Q: What does r2SCAN give for an O atom (bonded to 2 In and 1 Ga at 1.85 to 2.06 Å) in reduced-density amorphous InGaZnO4 (ρ = 5.53 g cm⁻³) (pristine structure from quench run 5) (remark: such values missed their lab check; a learned potential made the glass)?
A: The ¹⁷O quadrupolar coupling constant C_Q is 4.19 MHz and the quadrupole asymmetry parameter η is 0.58.

Task: estimate the RPBE-D3//r2SCAN+rVV10 result for atomic F adsorbed on α-cristobalite SiO2(101) with 4.9 Cl per nm² (θ = 0.61 nm⁻²) (remark: not checked against measurements; at best metastable, as a reacted form is lower in r2SCAN+rVV10).
Answer: adsorption energy (negative if bound) -0.63 eV and binding energy relative to ½ F2 (negative = more stable than ½ F2) 0.34 eV